First-principles data

## interstitial carbon impurity just beneath the (110) face of tungsten, most stable subsurface site within 2.15 Å of the surface, 1.8 C per nm²
rev-vdW-DF2 results
largest displacement of a host atom: 0.68 Å
strain energy of the host lattice: 1.76 eV

## Nb-substituted In2O3 (Ia-3, 3.12% of In atoms replaced, dopant density 9.5×10²⁰ cm⁻³), uncharged dopants in a regular array, each next to 6 oxygen atoms, r2SCAN lattice as before doping, point symmetry 2 at the dopant, SOC ignored
HSE06 on r2SCAN geometries results
remark: not checked against measurements; another form is close in energy, and other methods may prefer it; its carriers just fill a band of the ordered array, and might be free in a random alloy
shift of the valence band edge on doping (aligned at the host's cores): -0.083 eV
spectral weight kept by the valence band edge: 89 %
share of the valence band edge on Nb: 0.0 %
shift of the conduction band edge on doping (aligned at the host's cores): -0.177 eV
spectral weight kept by the conduction band edge: 98 %
share of the conduction band edge on Nb: 0.5 %

## reaction Ta(N(CH3)2)4(NH)* → Ta(N(CH3)2)3(NH)* + N(CH3)2* on N-terminated ε-TaN(10-11)
harmonic transition-state theory on RPBE//rev-vdW-DF2 results
remark: no saddle, as the path falls straight to the products
log10 of the forward rate constant in s⁻¹ (200 °C): 12.7
log10 of the forward rate constant in s⁻¹ (300 °C): 12.8
log10 of the forward rate constant in s⁻¹ (400 °C): 12.8
log10 of the backward rate constant in s⁻¹ (300 °C, per site at unit coverages): -10.1

## reaction IrO* → Ir* + O* on Ir(111) precovered with 7.8 O per nm², supercell area of 1.03 nm²
harmonic transition-state theory on rev-vdW-DF2 results
remark: this method missed its lab check on clean surfaces' barriers; may be too fast, as any rise to the separated fragments isn't counted
log10 of the forward rate constant in s⁻¹ (200 °C): -13.3
log10 of the forward rate constant in s⁻¹ (300 °C): -8.8
log10 of the forward rate constant in s⁻¹ (400 °C): -5.6